gas-phase ion-pair formation e⁻ + Ta(NtBu)(NEt2)3 → Ta(NtBu)(NEt2)2⁻ + NEt2⁺ (rearranged) + e⁻ by PBE0-D3(BJ)//ωB97X-D3(BJ) (remark: not checked against measurements) => thermochemical threshold energy at 0 K 8.64 eV
low-density a-InGaZnO$_{4}$ model with ρ = 4.75 g·cm⁻³, O atom (bonded to 1 In and 3 Zn; 3.19 Å from the defect) at an O vacancy holding one H (charge -1; as H on metal; the missing O was bonded to 2 In and 1 Ga; nearest metals Ga at 1.9 Å, In at 2.0 Å, In at 2.2 Å, Zn at 3.3 Å and Zn at 3.4 Å) by r2SCAN meta-GGA (remark: such values missed their lab check; a learned potential made the glass; the structure isn't a minimum in HSE06; metals trap two of the electrons, and in HSE06 such forms are almost never as stable as charge +1) => quadrupole coupling C_Q of ¹⁷O 2.92 MHz, field-gradient asymmetry η 0.20
Si(111) covered by 1 ML H (one per top Si atom), etch step (*Si)GeCl3 + Cl2(g) → *SiCl + GeCl4(g) (Cl2 breaking the last Ge-Si back bond), 1.15 nm² cell by r²SCAN+rVV10 => zero-point correction to the adsorption energy before reaction 0.01 eV, zero-point correction to the reaction energy (from the separated reactants to the separated products) 0.03 eV
Hf5 Ni1 Sb3 in No. 193, r2SCAN structure by HSE06 hybrid DFT => product ρλ of resistivity and mean free path (constant mean free path, along a) 33.8 ×10⁻¹⁶ Ω m², product ρλ of resistivity and mean free path (constant mean free path, along c) 10.4 ×10⁻¹⁶ Ω m², product ρλ of resistivity and mean free path (constant mean free path, from the conductivity's mean over directions) 19.4 ×10⁻¹⁶ Ω m²
gas-phase dissociation FeMe2 → FeMe + CH3 by CCSD(T)//ωB97X-D3(BJ) (remark: not checked against measurements; spin-contaminated) => bond dissociation energy at 0 K 2.75 eV
the intermediate in the aqueous cleavage of the Si-N bond of Si(OH)3-NH2 (a cluster model of silicon nitride) by H3PO4 with H3O⁺, 3 further explicit waters, etchant at 1 mol/L, its parts already together, associative path; at this point: adduct by ωB97M-V/SMD//B3LYP-D4 => Si-N Wiberg bond order (bond to the leaving group) 0.43, intrinsic atomic orbital charge on the central Si 1.86 e, intrinsic atomic orbital charge on the leaving N -0.77 e
amorphous indium zinc oxide with an atomic In:Zn ratio of 5:1, In atom (bonded to 5 O at 2.08 to 2.28 Å) (the higher in coupling of 2 such), defect-free, quenched sample 1 by r2SCAN meta-GGA (remark: such values missed their lab check, which had only other elements; a learned potential made the glass) => quadrupole coupling C_Q of ¹¹⁵In 224 MHz, field-gradient asymmetry η 0.51
gaseous SiF3⁺, singlet, cation of: silicon trifluoride by ωB97X-D3(BJ) => Hirshfeld charge on the Si atom 1.15 e, Hirshfeld charge on each F atom -0.05 e
perovskite SrHfO$_{3}$ supercell of 8 formula units with 1 Hf replaced by Sc and another 1 by Ta, lowest arrangement found, stress-free, space group P-1 by r²SCAN+rVV10 (remark: not checked against measurements) => share of O in the valence band edge 0.94, share of Ta in the conduction band edge 0.49, share of Hf in the conduction band edge 0.36, share of O in the conduction band edge 0.10
H-terminated Ge(110), reaction Si2H6(g) + H* → SiH3* + SiH4(g) (exchange with a surface group; the molecule's Si atom gives one of its own H atoms to the leaving group, and takes the surface's) at a surface Ge atom, 1.36 nm² cell by ωB97M-V//r²SCAN+rVV10 with a CCSD(T) cluster correction (remark: not checked against measurements) => activation barrier (from the adsorbed state) 2.00 eV, transition-state energy (relative to the separated reactants) 1.70 eV, reverse barrier (from the adsorbed products) 2.32 eV, overall barrier (largest rise from any state to a later one, desorption included) 2.00 eV
wurtzite GaN in P63mc, As on N's site next to a vacancy of N, in its lowest form at each charge by HSE06 hybrid DFT (remark: not checked against measurements) => transition level above the valence band top at a hydrostatic volume change of -1.5% (0/-1) 2.848 eV, transition level above the valence band top at a hydrostatic volume change of +1.5% (0/-1) 2.819 eV, transition level above the valence band top at -2% biaxial strain in the (001) plane (0/-1) 2.740 eV, transition level above the valence band top at +2% biaxial strain in the (001) plane (0/-1) 2.783 eV, transition level above the valence band top at -1% strain under uniaxial stress along [100] in the most favourable orientation (0/-1) 2.733 eV, transition level above the valence band top at +1% strain under uniaxial stress along [100] in the most favourable orientation (0/-1) 2.788 eV
scission of AlHCl$_{2}$* into AlHCl* and Cl* on γ-TiAl(110) terminated by Al by optB88-vdW//rev-vdW-DF2 (remark: the same calculation in rev-vdW-DF2 missed its lab check) => activation barrier from the adsorbed reactant 0.38 eV, energy of the transition state relative to the gas-phase reactant -1.55 eV
C in Fd-3m, in shear on (110) along [1-10], other stresses relaxed by r2SCAN meta-GGA => distance between the C-C neighbours that the load stretches most (at 38.5% shear strain) 1.661 Å, distance between the C-C neighbours that the load stretches most (at 40.2% shear strain) 1.680 Å, distance between the C-C neighbours that the load stretches most (at 42% shear strain) 1.697 Å, distance between the C-C neighbours that the load stretches most (at 45.5% shear strain) 1.744 Å
one La atom replacing Ru in the Ru(0001)/a-SiO$_{2}$/Ru(0001) structure with 1.1 added O per nm², 1.2 Å from the electrode's outer plane at interface 1, at a site bonded to 1 O + 9 Ru, 10.5×10¹³ per cm² by HSE06 hybrid DFT (remark: one site in one model; the defect moves or rebonds away from this site; run without spin) => Bader charge of the La atom 1.67 e
amorphous multicomponent oxide with In, Ga and Zn cations in a mole ratio of 1:1:2, O atom (neighbours Ga at 1.82 Å (which has 4 O), Zn at 1.89 Å (4 O), Zn at 2.03 Å (4 O)), defect-free, quenched sample 3, 1 eV broadening, energy scale calibrated to ZnO's measured peak by r²SCAN with a full core hole (remark: not checked against measurements; a learned potential made the glass) => peak cross-section of the O K-edge absorption (the only peak) 1.24 Mb
La substitutional at the W site of freestanding single-layer 2H-WS$_{2}$ by r²SCAN+rVV10 (remark: a further charge may be stable) => most stable charge with Fermi level in mid gap -1 e
the gas-phase dissociative electron attachment e⁻ + IrO → Ir + O⁻ by ωB97M-V//ωB97X-D3(BJ) (remark: not checked against measurements; includes a large, rough spin-orbit shift; a ground state's spin is unsure) => thermochemical threshold energy at 0 K 3.07 eV
O-deficient, Er-doped monoclinic HfO$_{2}$ (P21/c), 6.25% of cation sites holding Er and 1.56% of O sites empty for charge neutrality, clamped to the polar phase's (111) plane at +2% biaxial strain, in its own lowest orientation, one quasi-random Hf30Er2O63 cell by r²SCAN+rVV10 (remark: not checked against measurements) => shortest edge of the pseudocubic cell 4.962 Å, middle edge of the pseudocubic cell 5.116 Å, longest edge of the pseudocubic cell 5.305 Å
As2Se3 in C2/m, Br on Se's site, on the 4i site with 3 As neighbours at a mean 2.62 Å by DD-RSH-CAM => distance from the Br atom to its nearest neighbour, As (charge +1) 2.69 Å, displacement of the Br atom from the lattice site (charge +1) 0.06 Å, distance from the Br atom to its nearest neighbour, As (charge -1) 2.55 Å, displacement of the Br atom from the lattice site (charge -1) 0.44 Å
gaseous In(OiPr), name: isopropoxoindium by ωB97M-V//ωB97X-D3(BJ) => In 5p share of the extra electron's orbital in the relaxed anion 97 %, root-mean-square radius of the extra electron's orbital in the relaxed anion 3.0 Å
platinum in No. 225, isolated [110] nanowire with a diameter of 0.64 nm, made, 6 atoms per repeat by DFT (PBEsol) (remark: not checked against measurements) => excess energy over the bulk crystal (0 K) 1.345 eV/atom, excess energy per nominal surface area (0 K) 2.31 J/m²
near-interface V_O in a HfO$_{2}$/SiO$_{2}$/Si(001) heterostructure, 1.1 Å into the amorphous HfO2 from interface 2, the first interface of SiO2 with HfO2, total charge 0, reaction: the O vacancy + H2 → 2 H on its cations by r²SCAN+rVV10 (remark: one path at one site in one model; the H2 is bound to the site; not checked against measurements) => energy of the final state relative to the neutral site alone and H2 in the gas -1.86 eV
hydroxylated α-quartz SiO$_{2}$(0001) (9.7 geminal silanols/nm²), etch step (*O)2SiF2 + CF2(g) → (*O)SiF2-CF2-*O (CF2 inserting into the Si-O back bond), 1.44 nm² cell by r²SCAN+rVV10 (remark: charges from the smooth valence density) => total Bader charge of the atoms that came from the gas (at the transition state) -0.18 e, total Bader charge of the atoms that came from the gas (with the products adsorbed) -0.13 e
single Mg_Si defect 4.4 Å beneath the Si-terminated t-MoSi$_{2}$(112) surface by rev-vdW-DF2 => height of Mg above the clean surface's top atoms -4.30 Å, displacement of Mg from the lattice site 0.07 Å, distance from Mg to the nearest Si 2.63 Å, distance from Mg to the nearest Mo 2.68 Å, Bader charge of Mg 1.48 e, largest displacement of a host atom 0.12 Å
vapor-phase conversion of Co(CH$_{2}$CHCH$_{2}$)(CO)$_{2}$ into CoH(CH$_{2}$CHCH$_{2}$)(NH$_{2}$)(CO)$_{2}$ via NH$_{3}$ oxidative addition by ωB97X-D3(BJ) (remark: a species has a lower, rearranged form) => reaction entropy at 298 K and 1 bar -154.8 J/(mol K), zero-point contribution to the reaction enthalpy 3.5 kJ/mol
wurtzite-structure AlN with 8.33% of its cation sites occupied by Gd, (0001) film at +3% biaxial strain, one quasi-random Al44Gd4N48 cell, single domain by r²SCAN+rVV10 (remark: not checked against measurements) => elastic constant C11 310 GPa, elastic constant C12 103 GPa, elastic constant C13 108 GPa, elastic constant C33 265 GPa, elastic constant C44 119 GPa
amorphous Al2O3 with 7.2 F per nm², RuO4 adsorbed, 1.11 nm² cell by r²SCAN+rVV10 (remark: one patch of a glass that a learned potential made; the slab has a lower form) => shortest distance from the molecule's O to the surface's Al 1.98 Å, net Bader charge of the adsorbed molecule -0.02 e
SiH$_{3}$N(CH$_{3}$)$_{2}$ adsorbed on the Si-terminated CoSi$_{2}$(111) surface by r²SCAN+rVV10//rev-vdW-DF2 (remark: the same calculation in rev-vdW-DF2 missed its lab check) => adsorption energy (negative if bound) -1.15 eV, formation energy (against CH4(g), NH3(g), SiH4(g) and H2(g)) 0.71 eV
nitrogen incorporated in place of oxygen in an amorphous In-Zn-O network (In-to-Zn ratio of 1 to 5), at an O site originally bonded to Zn at 1.94 Å, In at 2.09 Å, In at 2.25 Å by HSE06 (relaxed in HSE06) (remark: a learned potential made the glass; not checked against measurements, and a related check on crystals missed; one site in one model; may include the glass's own relaxation) => effective correlation energy U -0.83 eV
aluminum in No. 225, decohesion at a (111) layer of interstitial oxygen atoms, 3.63 O per nm² or 1 per 4 primitive cells of the plane, neutral cell, cut between atomic planes 2.30 Å apart by r²SCAN+rVV10 on r²SCAN geometries (remark: not checked against measurements) => change in the rigid work of separation per O atom (from the pure crystal's) -0.93 eV, peak traction (in rigid separation, estimated at r2SCAN's peak opening) 10.9 GPa, relative change in the peak traction (from the pure crystal's, estimated at r2SCAN's peak opening) -22.2 %
amorphous In-Zn oxide (In:Zn = 2:1), Zn atom (bonded to 4 O; 1.87 Å from the defect) at an O vacancy (charge +2; the missing O was bonded to 3 In and 1 Zn; nearest metals Zn at 1.9 Å, In at 2.1 Å, In at 2.4 Å, In at 2.9 Å and In at 3.3 Å) by r2SCAN meta-GGA (remark: such values missed their lab check; a learned potential made the glass; includes a lasting rearrangement of the glass) => quadrupole coupling C_Q of ⁶⁷Zn -11.4 MHz, field-gradient asymmetry η 0.80
H_i in the interfacial region of GeO$_{2}$ on Ge(001), 0.8 Å into the amorphous GeO2 from interface 1, bonded to 1 O at charge +1, bonded to 1 O at charge -1 by HSE06 hybrid DFT (remark: one site in one model; the H stays a proton, with its electrons on the stack's own atoms) => net spin moment (charge state -1) 0.00 μB, length of the H atom's shortest bond, to O (charge state -1) 1.005 Å, intrinsic atomic orbital (IAO) charge of the H atom (charge state -1) 0.32 e